First-principles data

compound, space group, system, theory, remark, result, observed
Al2As4Ga4PSb, C2, biaxially strained by +2% in the (001) plane, DFT (LDA), -, directionally averaged hole effective mass (harmonic mean) 0.070 m_0, -
ClPSi, P1, "uniaxial ε_[001] = +1.6%, ε⊥ = 0", PBEsol+D3(BJ), -, directionally averaged hole effective mass (harmonic mean) 0.371 m_0, -
Sc3GaAl2N6, Cm, +3.38% shear strain between [100] and [001], DFT-PBE, -, directionally averaged hole effective mass (harmonic mean) 1.638 m_0, -
W3MoO12, Cm, -2.4% uniaxial strain along [100], DFT-PBEsol, doubtful, directionally averaged hole effective mass (harmonic mean) 1.624 m_0, -
SiO2, P6222, "+1.5% uniaxial strain along [1-100], other dimensions held", r2SCAN+D3(BJ), doubtful, directionally averaged hole effective mass (harmonic mean) 2.461 m_0, -
BaZnAsF, P4/nmm, -, DFT-PBE, doubtful: the gap is so narrow that the bands may be inverted, directionally averaged hole effective mass (harmonic mean) 0.393 m_0, -
arsenopyrite (iron sulfarsenide), -, "+6.75% shear, axes [100] and [010]", DFT-PBEsol, doubtful, directionally averaged hole effective mass (harmonic mean) 1.575 m_0, -
Au2CrO4Sc, P-3m1, -, DFT-PBE, doubtful, directionally averaged hole effective mass (harmonic mean) 1.360 m_0, -
BiKO2, R-3m, -, DFT (LDA), -, directionally averaged hole effective mass (harmonic mean) 2.589 m_0, -
LiI, P63mc, -, GLLB-SC, -, directionally averaged hole effective mass (harmonic mean) 0.999 m_0, -
ordered AgTa0.5Nb0.5O3, R3, -, DFT-PBE, -, directionally averaged hole effective mass (harmonic mean) 1.749 m_0, -
ordered GaSe0.25S0.75, P3m1, -, DFT-r2SCAN, -, directionally averaged hole effective mass (harmonic mean) 0.394 m_0, -
MgZnSi2N4, P21, "-4.5% uniaxial strain along [001], other dimensions held", DFT-PBE, doubtful, directionally averaged hole effective mass (harmonic mean) 1.418 m_0, -
ordered BaHf0.5Zr0.5O3, Fm-3m, biaxially strained by +1% in the (001) plane, DFT-PBEsol, doubtful, directionally averaged hole effective mass (harmonic mean) 1.171 m_0, -
zinc blende aluminum antimonide, -, biaxially strained by +1.5% in the (110) plane, mBJ, -, directionally averaged hole effective mass (harmonic mean) 0.215 m_0, unstrained AlSb (F-43m): hole mass = 0.4 m_e (mean value)
ordered Mg0.6Zn0.4O, I4/mmm, -, PBE+D3(BJ), -, directionally averaged hole effective mass (harmonic mean) 0.855 m_0, -
ordered ZrS0.5Se1.5, -, isolated sheet, RPBE, -, directionally averaged hole effective mass (harmonic mean) 0.198 m_0, -
BiLiO12V4, P-1, 2.5 GPa, LAK, -, directionally averaged hole effective mass (harmonic mean) 1.024 m_0, -
SnGeSeTe, Pmn21, "+1.5% uniaxial strain along [100], other dimensions held", rev-vdW-DF2, -, "directionally averaged hole effective mass (harmonic mean) 0.190 m_0; total energy per atom referenced to zero strain 1.127 meV/atom; σ (uniaxial, tension positive) 0.927 GPa", -
SiGe2N4, P21/m, +4.5% shear strain between [001] and [010], PBE+D3, -, directionally averaged hole effective mass (harmonic mean) 1.264 m_0, -
Mn2O6SnTi, R3, -, PBE+U, -, directionally averaged hole effective mass (harmonic mean) 1.408 m_0; maximum atom-resolved spin moment 4.619 μB, -
KLaO3Pd, C2/m, biaxially strained by +0.8% in the (010) plane, DFT-PBE, doubtful, directionally averaged hole effective mass (harmonic mean) 3.210 m_0, -
ordered Hf0.25Zr0.75O2, Pmm2, uniaxial strain ε = -0.8% along [010], DFT-PBEsol, doubtful, directionally averaged hole effective mass (harmonic mean) 1.186 m_0, -
ordered Ga0.6Al0.4P, R3m, -, PBE+D4, -, directionally averaged hole effective mass (harmonic mean) 0.264 m_0, -